Task: estimate the DFT (r2SCAN) result for nitrogen vacancy (V_N) in the vicinity of the HfO2/GaN(0001) interface (GaN side of interface 1, the Ga-face (0001) of GaN facing HfO2, 4.1 Å in, 4 Ga neighbours) (remark: one site in one model; one charge is only metastable; the same calculation in HSE06 missed its lab check).
Answer: transition level above valence band of GaN (+2/+1) -0.02 eV, transition level above valence band of GaN (+1/-1) 2.40 eV and transition level above valence band of GaN (0/-1) 2.44 eV

Q: What does HISS give for an N dangling bond (backed by three Ga) with Se in place of the N near the interface of SiO2 on the polar faces of GaN (1.0 Å into the GaN from interface 2, the N face, (000-1), of GaN against SiO2) (remark: one site in one model; a metastable level in HSE06; the same calculation in HSE06 missed its lab check)?
A: The transition level above valence band of GaN (+1/0) is 0.34 eV.

Q: What does TASK give for nitrogen vacancy (V_N) in the vicinity of the Si3N4/GaN(1-100) interface (depth in GaN = 0.5 Å relative to interface 2, first-shell neighbours 3×Ga, 1×Si) (remark: one site in one model; includes a wider rearrangement of the stack; involves a charge at which the stack's own anions bond to each other; not converged with the cell's size; the same calculation in HSE06 missed its lab check)?
A: The transition level above valence band of GaN (+3/+1) is 0.65 eV.

Q: What does DFT (r2SCAN) give for a Ga vacancy with added 2 H near the interface of Al2O3 on GaN(0001) (depth 0.8 Å in the GaN, Ga-polar (0001) face against Al2O3, interface 1) (remark: one site in one model; includes a wider rearrangement of the stack; the same calculation in HSE06 missed its lab check)?
A: The transition level above valence band of GaN (+4/+3) is 0.09 eV, the transition level above valence band of GaN (+3/0) is 0.36 eV and the transition level above valence band of GaN (+3/-1) is 0.39 eV.

Task: estimate the hybrid DFT (HSE06) result for an Al vacancy near the interface of pseudomorphic Al0.25Ga0.75N on GaN(0001) (1.0 Å into the Al0.25Ga0.75N from interface 2, the N face, (000-1), of GaN against Al0.25Ga0.75N, at a site bonded to 4 N) (remark: one site in one model; a metastable level; the defect moves or rebonds away from this site; a broken-symmetry spin state; this method missed its lab check).
Answer: transition level above valence band of GaN (+2/+1) 0.94 eV, transition level below conduction band of GaN (+2/+1) 2.27 eV, transition level above valence band of Al0.25Ga0.75N (+2/+1) 1.16 eV and transition level below conduction band of Al0.25Ga0.75N (+2/+1) 2.56 eV

Q: What does DFT (r2SCAN) give for Ga-vacancy defect near the interface of a pseudomorphically strained Al0.5Ga0.5N epilayer on GaN(0001) (GaN side of interface 1, the Ga-face (0001) of GaN facing Al0.5Ga0.5N, 6.2 Å in, 4 N neighbours) (remark: one site in one model; a metastable level in HSE06; a broken-symmetry spin state; the same calculation in HSE06 missed its lab check)?
A: The transition level above valence band of GaN (+1/0) is 0.05 eV.

Task: estimate the hybrid DFT (HSE06) result for interstitial H near the Al2SiO5/GaN(0001) interface (interface 1: Ga-face GaN(0001)/Al2SiO5, 1.8 Å into GaN, coordination: 1 N (q = +1), 1 Ga (q = -1)) (remark: one site in one model; a metastable level; the H stays a proton, with its electrons on the stack's own atoms; its depth differs with its charge; this method missed its lab check).
Answer: transition level above valence band of GaN (0/-1) 2.07 eV, transition level below conduction band of GaN (0/-1) 1.14 eV, transition level above valence band of amorphous Al2SiO5 (0/-1) 2.86 eV and transition level below conduction band of amorphous Al2SiO5 (0/-1) 2.86 eV